{"compound": "Mg6Sn2Ge", "space_group": "P-3m1, #164", "method": "r2SCAN meta-GGA", "net moment [μB/atom]": 0.00}